Computed values

Compound, Space group, System, Theory, Remark, Result, measured
(01-12)-oriented CoAl3O6 surface, R3, -, r2SCAN+U, with the H2O split, H2O adsorption energy (ΔE_ads) at a cationic metal or metalloid center -1.54 eV; adsorption energy difference (H2O minus NH3) at a metal or metalloid cation site 0.02 eV, -
NiV2O6, C2/c, -, r2SCAN+U, -, ρ 3.61 g/cm³; decomposition energy ΔE_d (compound minus competing phases) 1 meV atom⁻¹, -
Y3MgN2, P6_3/mmc, -, r²SCAN, -, ρ 4.50 g/cm³; E_coh 5.22 eV per atom; density of states at the Fermi level 0.383 per eV per atom, -
BiRhTe, P2_13, -, r2SCAN+rVV10, -, net magnetic moment μ 0.0 Bohr magnetons per atom, -
langasite-type STGS, -, -, r²SCAN, -, computed band gap 4.7 eV, -
MgAl2Se4, I-4, -, r2SCAN+rVV10, -, K_0 40 GPa, -
Sr3Nb4O12, Im-3, -, HSE06, -, K_HSE06 190 GPa; modulus of rigidity from HSE06 108 GPa; E (HSE06) 273 GPa, -
YIrSi, Pnma, (101) surface, r²SCAN, -, WF 2.9 eV, -
Zr6CoSn2, P-62m, -, r²SCAN, -, modulus of elasticity in shear 60 GPa; Young modulus 153 GPa, -
Ag4Ir3Nb(SO4)8, C2/m, -, r2SCANh, the magnetic order is undecided, highest magnetic moment on any atom 1.04 Bohr magnetons; saturation magnetization 0.04 T, -
Eu3InO, Pm-3m, (100) surface, r²SCAN, "on the Eu2O side of (100), N next to Eu, H to O", DFT-r2SCAN energy of side-by-side NH3 dissociation products 0.15 eV, -
ferroelectric LiTaO3, R3c, -, HSE06, -, computed direct gap E_g^dir 5.41 eV; computed E_g^SOC 5.26 eV, "smallest direct gap 4.9 eV (298 K), band gap 4.7 eV"
Gd2Os, I4/mmm, -, r2SCAN+rVV10, -, ΔH_f -0.1 eV per atom, -
(112)-oriented LaNi2SnSb surface, P4/nmm, ISPIN = 1, r²SCAN, -, surface energy 1.1 J/m2, -
GeAs2Se4, R-3m, -, DD-RSH-CAM with spin-orbit coupling, -, computed difference between the lowest direct and fundamental band gaps (E_dir − E_g) in DD-RSH-CAM 0.09 eV, -
Ca3Al2P4, C2/c, -, HSE06, -, atomic volume 22 Å^3/atom, -